Calculated properties

According to LDA, Kr (Fm-3m) (at 6 GPa) has an energy at which optical absorption first reaches 10 per micrometre of 8.350 eV, a R(589 nm) of 7.736 %, a n(589 nm) of 1.771, an imaginary part of the refractive index at 589 nm of 0.000, a n(193 nm) of 2.003 and an imaginary part of the refractive index at 193 nm of 0.000. In the lab, Kr (solid, Fm-3m) at ambient pressure shows a refractive index of 1.346 (at 546.1 nm, solid at the triple point).
At the PBEsol level, SiC (P3m1) (strained +2.25% in shear between [11-20] and [0001]) shows an energy at which optical absorption first reaches 10 per micrometre of 4.484 eV, a R(589 nm) of 23.02 %, a n(589 nm) of 2.844, an imaginary part of the refractive index at 589 nm of 0.000, a n(193 nm) of 4.030 and an imaginary part of the refractive index at 193 nm of 2.087. Measurements on unstrained SiC (wurtzite, P63mc) find a refractive index of 2.648 (at 589.5 nm).
At the HSE06 level, YO2 (C2/m) shows an energy at which optical absorption first reaches 10 per micrometre of 6.257 eV, a R(589 nm) of 9.648 %, a n(589 nm) of 1.901, an imaginary part of the refractive index at 589 nm of 0.000, a n(193 nm) of 2.335 and an imaginary part of the refractive index at 193 nm of 0.194.
According to TASK, MoO3 (Cc) has an energy at which optical absorption first reaches 10 per micrometre of 3.796 eV, a R(589 nm) of 18.57 %, a n(589 nm) of 2.515, an imaginary part of the refractive index at 589 nm of 0.000, a n(193 nm) of 1.072 and an imaginary part of the refractive index at 193 nm of 1.436. In the lab, MoO3 (Pnma) shows a refractive index of 2.3.
According to r2SCAN, InAlBaPo4 (I222) has an energy at which optical absorption first reaches 10 per micrometre of 1.982 eV, a R(589 nm) of 39.80 %, a n(589 nm) of 4.173, an imaginary part of the refractive index at 589 nm of 0.985, a n(193 nm) of 1.249 and an imaginary part of the refractive index at 193 nm of 2.014.
At the r2SCAN level, Al2Ga4N5P (Cm) shows an energy at which optical absorption first reaches 10 per micrometre of 3.759 eV, a R(589 nm) of 20.01 %, a n(589 nm) of 2.618, an imaginary part of the refractive index at 589 nm of 0.044, a n(193 nm) of 2.809 and an imaginary part of the refractive index at 193 nm of 1.529.
According to HSE06, Ag2BeF4 (I-42m) has an energy at which optical absorption first reaches 10 per micrometre of 6.265 eV, a R(589 nm) of 4.819 %, a n(589 nm) of 1.563, an imaginary part of the refractive index at 589 nm of 0.000, a n(193 nm) of 1.853 and an imaginary part of the refractive index at 193 nm of 0.190.
At the CAM-B3LYP level, Sn3PbO8 (Pm) (+2% biaxial strain in the (001) plane, other dimensions held) shows an energy at which optical absorption first reaches 10 per micrometre of 5.301 eV, a R(589 nm) of 10.23 %, a n(589 nm) of 1.940, an imaginary part of the refractive index at 589 nm of 0.000, a n(193 nm) of 2.255 and an imaginary part of the refractive index at 193 nm of 0.494.
At the mBEEF level, SiS2 (P-3m1) (in the unit cell of SiSe2) shows an energy at which optical absorption first reaches 10 per micrometre of 3.886 eV, a R(589 nm) of 20.57 %, a n(589 nm) of 2.660, an imaginary part of the refractive index at 589 nm of 0.000, a n(193 nm) of 3.015 and an imaginary part of the refractive index at 193 nm of 2.155.
According to evGW0@r2SCAN, SbN9 (R-3) (at a pressure of 0.5 GPa) has an energy at which optical absorption first reaches 10 per micrometre of 5.820 eV, a R(589 nm) of 11.54 %, a n(589 nm) of 2.029, an imaginary part of the refractive index at 589 nm of 0.000, a n(193 nm) of 3.611 and an imaginary part of the refractive index at 193 nm of 0.919.
According to HSE06, Sr2GeS3 (C2/c) has an energy at which optical absorption first reaches 10 per micrometre of 3.398 eV, a R(589 nm) of 20.00 %, a n(589 nm) of 2.618, an imaginary part of the refractive index at 589 nm of 0.000, a n(193 nm) of 1.315 and an imaginary part of the refractive index at 193 nm of 1.598.
According to HSE06, Al5InSbAs5 (P3m1) (at a pressure of 4 GPa) has an energy at which optical absorption first reaches 10 per micrometre of 3.363 eV, a R(589 nm) of 26.55 %, a n(589 nm) of 3.126, an imaginary part of the refractive index at 589 nm of 0.011, a n(193 nm) of 1.796 and an imaginary part of the refractive index at 193 nm of 2.879.
At the r2SCAN level, Sr2Si3O8 (C2/m) shows an energy at which optical absorption first reaches 10 per micrometre of 6.413 eV, a R(589 nm) of 7.951 %, a n(589 nm) of 1.786, an imaginary part of the refractive index at 589 nm of 0.000, a n(193 nm) of 2.056 and an imaginary part of the refractive index at 193 nm of 0.154.
At the HSE06 level, antifluorite Mg2Ge (Fm-3m) (uniaxially strained by -1% along [001]) shows an energy at which optical absorption first reaches 10 per micrometre of 2.348 eV, a R(589 nm) of 41.21 %, a n(589 nm) of 4.582, an imaginary part of the refractive index at 589 nm of 0.135, a n(193 nm) of 0.690 and an imaginary part of the refractive index at 193 nm of 2.363. In the lab, unstrained Mg2Ge (Fm-3m) shows a refractive index of 3.9 (at 550 nm, approximate value).
According to PBEsol, BaIn4O7 (Pmmn) has an energy at which optical absorption first reaches 10 per micrometre of 2.692 eV, a R(589 nm) of 16.70 %, a n(589 nm) of 2.334, an imaginary part of the refractive index at 589 nm of 0.302, a n(193 nm) of 1.965 and an imaginary part of the refractive index at 193 nm of 0.670.
At the r2SCAN level, Cu2SO3 (P21/c) shows an energy at which optical absorption first reaches 10 per micrometre of 2.530 eV, a R(589 nm) of 20.81 %, a n(589 nm) of 2.669, an imaginary part of the refractive index at 589 nm of 0.140, a n(193 nm) of 1.782 and an imaginary part of the refractive index at 193 nm of 0.808.
According to r2SCAN, GaZnSiN3 (Cc) has an energy at which optical absorption first reaches 10 per micrometre of 4.935 eV, a R(589 nm) of 15.00 %, a n(589 nm) of 2.264, an imaginary part of the refractive index at 589 nm of 0.000, a n(193 nm) of 2.781 and an imaginary part of the refractive index at 193 nm of 0.964.
According to HSE06, MnSe (P-3m1) (-1% isotropic strain within the (0001) plane) has an energy at which optical absorption first reaches 10 per micrometre of 3.176 eV, a R(589 nm) of 19.97 %, a n(589 nm) of 2.616, an imaginary part of the refractive index at 589 nm of 0.000, a n(193 nm) of 2.266 and an imaginary part of the refractive index at 193 nm of 1.345. As measured, unstrained MnSe (Fm-3m) has a refractive index of 3.12 (at 589 nm).
According to r2SCAN, Ga2InY2N5 (I4mm) (in the unit cell of Sc2InGa2N5) has an energy at which optical absorption first reaches 10 per micrometre of 3.065 eV, a R(589 nm) of 24.02 %, a n(589 nm) of 2.914, an imaginary part of the refractive index at 589 nm of 0.149, a n(193 nm) of 2.523 and an imaginary part of the refractive index at 193 nm of 1.745.
According to rev-vdW-DF2, BiAsSb2S3Te3 (Pm) (in the unit cell of ScBiSb2S3Te3) (remark: doubtful) has an energy at which optical absorption first reaches 10 per micrometre of 0.962 eV.
At the evGW0@r2SCAN level, In3AsS3 (Cm) shows an energy at which optical absorption first reaches 10 per micrometre of 3.176 eV, a R(589 nm) of 20.64 %, a n(589 nm) of 2.662, an imaginary part of the refractive index at 589 nm of 0.074, a n(193 nm) of 2.496 and an imaginary part of the refractive index at 193 nm of 1.894.
According to PBEsol, Ga2Al3P5 (Cm) (+1.5% uniaxial strain along [100]) has an energy at which optical absorption first reaches 10 per micrometre of 2.911 eV, a R(589 nm) of 31.74 %, a n(589 nm) of 3.580, an imaginary part of the refractive index at 589 nm of 0.013, a n(193 nm) of 1.189 and an imaginary part of the refractive index at 193 nm of 2.736.
At the rev-vdW-DF2 level, GeCl3 (R-3) shows an energy at which optical absorption first reaches 10 per micrometre of 3.307 eV, a R(589 nm) of 11.12 %, a n(589 nm) of 2.001, an imaginary part of the refractive index at 589 nm of 0.000, a n(193 nm) of 2.409 and an imaginary part of the refractive index at 193 nm of 1.276.
According to HSE06, BaCdO2 (P4/nmm) has an energy at which optical absorption first reaches 10 per micrometre of 3.865 eV, a R(589 nm) of 12.33 %, a n(589 nm) of 2.083, an imaginary part of the refractive index at 589 nm of 0.000, a n(193 nm) of 2.333 and an imaginary part of the refractive index at 193 nm of 0.720.
According to SCAN, AcLi2NaP2 (P-3m1) (uniaxially strained by +1.6% along [0001]) has an energy at which optical absorption first reaches 10 per micrometre of 1.802 eV, a R(589 nm) of 32.31 %, a n(589 nm) of 3.458, an imaginary part of the refractive index at 589 nm of 0.750, a n(193 nm) of 1.329 and an imaginary part of the refractive index at 193 nm of 2.442.
According to SCAN, NbHf2AlO8 (I-4m2) has an energy at which optical absorption first reaches 10 per micrometre of 4.509 eV, a R(589 nm) of 13.59 %, a n(589 nm) of 2.167, an imaginary part of the refractive index at 589 nm of 0.000, a n(193 nm) of 2.696 and an imaginary part of the refractive index at 193 nm of 0.782.
At the r2SCAN level, MgBa2SeO6 (Fm-3m) (-1.2% isotropic strain within the (001) plane) shows an energy at which optical absorption first reaches 10 per micrometre of 6.364 eV, a R(589 nm) of 13.64 %, a n(589 nm) of 2.163, an imaginary part of the refractive index at 589 nm of 0.113, a n(193 nm) of 2.543 and an imaginary part of the refractive index at 193 nm of 0.198.
At the r2SCAN level, ordered MgZr0.5Ti0.5O3 (R3) (+3% isotropic strain within the (11-20) plane) shows an energy at which optical absorption first reaches 10 per micrometre of 4.139 eV, a R(589 nm) of 13.93 %, a n(589 nm) of 2.191, an imaginary part of the refractive index at 589 nm of 0.000, a n(193 nm) of 2.255 and an imaginary part of the refractive index at 193 nm of 1.169.
At the r2SCANh level, PtHfCa4O8 (P2/m) shows an energy at which optical absorption first reaches 10 per micrometre of 4.601 eV, a R(589 nm) of 12.56 %, a n(589 nm) of 2.098, an imaginary part of the refractive index at 589 nm of 0.000, a n(193 nm) of 2.075 and an imaginary part of the refractive index at 193 nm of 0.897.
According to r2SCAN, GeHfO3 (Pm-3m) has an energy at which optical absorption first reaches 10 per micrometre of 2.820 eV, a R(589 nm) of 26.71 %, a n(589 nm) of 3.139, an imaginary part of the refractive index at 589 nm of 0.021, a n(193 nm) of 1.345 and an imaginary part of the refractive index at 193 nm of 1.662.
According to TASK, SeO2 (Pmc21) (-0.75% biaxial strain in the (100) plane) has an energy at which optical absorption first reaches 10 per micrometre of 5.116 eV, a R(589 nm) of 10.37 %, a n(589 nm) of 1.950, an imaginary part of the refractive index at 589 nm of 0.000, a n(193 nm) of 2.212 and an imaginary part of the refractive index at 193 nm of 1.069. When unstrained SeO2 (P42/mbc) is measured, the refractive index is 1.76 (at 589 nm).
At the r2SCAN level, PbGe2Si5 (Pmm2) (at 2 GPa) shows an energy at which optical absorption first reaches 10 per micrometre of 1.937 eV, a R(589 nm) of 43.02 %, a n(193 nm) of 0.936 and an imaginary part of the refractive index at 193 nm of 2.709.